Simulation summary

AlHTe in P1; r²SCAN+rVV10; electron band mass 0.61 m_0
GaSr3Na3P4 in No. 186; r²SCAN+rVV10; electron band mass 0.32 m_0
VTiCsF6 in No. 74; r²SCAN+U; electron band mass 6.60 m_0
C14H12F12I2N2 in No. 2; r²SCAN+rVV10; electron band mass 15.00 m_0
antifluorite sodium polonide; r²SCAN+rVV10; electron band mass 0.18 m_0
Na3PbF7 in Cm; DFT (r2SCAN); electron band mass 0.93 m_0
MgCs2GeBr6 in No. 225; r²SCAN+rVV10; electron band mass 0.34 m_0
α-cadmium uranate; DFT (r2SCAN); electron band mass 3.80 m_0
Ga5P3Se2S in No. 25; DFT (r2SCAN); electron band mass 0.25 m_0
OsRb4O4 in No. 12; DFT (r2SCAN); electron band mass 12.00 m_0
Rb4CuAgAs2 in C2/m; r²SCAN+rVV10; electron band mass 0.43 m_0
Ru3K2O8 in No. 12; DFT (r2SCAN); electron band mass 6.40 m_0
CuSrBaO3 in No. 12; DFT (r2SCAN); electron band mass 1.60 m_0
ULa3Rb4Te8 in No. 166; r²SCAN+rVV10; electron band mass 0.65 m_0
KHf2P3O12 in No. 167; DFT (r2SCAN); electron band mass 4.80 m_0
Au2SeBr3 in No. 2; r²SCAN+rVV10; electron band mass 0.53 m_0